Within r2SCAN, an O atom (bonded to 1 In, 1 Ga and 1 Zn; to 2 In, 1 Ga and 1 Zn without the defect; 1.85 Å from the defect) at interstitial H (charge -1; as a hydroxyl; nearest metals Zn at 2.3 Å, In at 2.5 Å, In at 2.6 Å, In at 2.7 Å and In at 2.9 Å) in InGaZnO4 (amorphous, quench rate = 270 K/ps) (remark: such values missed their lab check; a learned potential made the glass; metals trap two of the electrons, and in HSE06 such forms are almost never as stable as charge +1) is found to have a quadrupole coupling C_Q of ¹⁷O of 4.38 MHz and a field-gradient asymmetry η of 0.68.
Within r²SCAN+rVV10, the etch step *Hf + *OH + HBr(g) → *Hf-Br + H2O(g) (HBr turning OH into H2O) on hydroxylated monoclinic HfO2(-111) bearing 2.3 μ1-OH, 2.3 bridging OH and 2.3 H2O per nm² (1.31 nm² surface cell) is found to have a zero-point correction to the reaction energy (from the separated reactants to the separated products) of 0.04 eV.
Within r²SCAN+rVV10, MoF6 adsorbed on amorphous Si3N4 (NH2: 4.3 nm⁻², NH: 4.3 nm⁻²) (coverage 0.86 per nm², reacted: split into MoF5 (on N) and F (on Si), 1 Mo-F bond opened) (remark: not checked against measurements; one small patch, and a learned potential made the glass; the surface is metastable, as it has a lower form; other products may be lower) is found to have a reactive adsorption energy from the gas (negative if exothermic) of -3.41 eV.
dissociative electron attachment to gas-phase PtCl(CO)2 yielding Pt(CO)2⁻ + Cl was studied in ωB97M-V//ωB97X-D3(BJ) (remark: not checked against measurements), where its thermochemical threshold energy at 0 K equals 1.31 eV.